First-principles data

At the DFT (r2SCAN) level, Au incorporated on the C sublattice (Au_C) in 3C-SiC (space group #216) shows a number of unpaired electrons (q = +3) of 0.0, a number of unpaired electrons (q = +2) of 1, a number of unpaired electrons (q = +1) of 0.0, a number of unpaired electrons (q = 0) of 1 and an on-site magnetic moment of Au in the +2 charge state, integrated over the PAW sphere of 0.11 Bohr magnetons.

According to DFT (r2SCAN), Si incorporated on the Hf sublattice (Si_Hf) in ferroelectric orthorhombic HfO₂ has a number of unpaired electrons (q = 0) of 0.0, a number of unpaired electrons (q = -1) of 1, a number of unpaired electrons (q = -2) of 0.0 and an on-site magnetic moment of Si in the -1 charge state, integrated over the PAW sphere of 0.35 Bohr magnetons.

According to DFT (r2SCAN), Sb on Al's site in ScAl7N8 (space group Cm) (an ordered alloy, on the 2a site with 4 N neighbours at a mean 1.91 Å) has a number of unpaired electrons (q = +2) of 0.0, a number of unpaired electrons (q = +1) of 1, a number of unpaired electrons (q = 0) of 0.0, a number of unpaired electrons (q = -1) of 1, a number of unpaired electrons (q = -2) of 0.0 and an on-site magnetic moment of Sb in the +1 charge state, integrated over the PAW sphere of 0.15 Bohr magnetons.

According to DFT (r2SCAN), Zn incorporated on the In sublattice (Zn_In) in Al₇InN₈ (space group #8) (alloy with an ordered atomic arrangement) has a number of unpaired electrons (q = 0) of 1 and a number of unpaired electrons (q = -1) of 0.0.

According to DFT (r2SCAN), Ti incorporated on the Ta sublattice (Ti_Ta) in LiNbO3-type TaLiO₃ has a number of unpaired electrons (q = +3) of 0.0, a number of unpaired electrons (q = +2) of 1, a number of unpaired electrons (q = +1) of 0.0, a number of unpaired electrons (q = -1) of 0.0 and a number of unpaired electrons (q = -2) of 1.

According to DFT (r2SCAN), C incorporated on the N sublattice (C_N) in cubic BN has a number of unpaired electrons (q = 0) of 1 and a number of unpaired electrons (q = -1) of 0.0.

According to DFT (r2SCAN), Rh incorporated on the Zr sublattice (Rh_Zr) in t-ZrO₂ (remark: the spin is unsure) has a number of unpaired electrons (q = +4) of 3, a number of unpaired electrons (q = +3) of 2, a number of unpaired electrons (q = +2) of 1, a number of unpaired electrons (q = +1) of 2, a number of unpaired electrons (q = 0) of 1 and a number of unpaired electrons (q = -1) of 0.0.

At the DFT (r2SCAN) level, Ce incorporated on the Li sublattice (Ce_Li) in trigonal NbLiO₃ shows a number of unpaired electrons (q = +3) of 0.0, a number of unpaired electrons (q = +2) of 1, a number of unpaired electrons (q = +1) of 0.0, a number of unpaired electrons (q = -1) of 0.0 and a number of unpaired electrons (q = -2) of 1.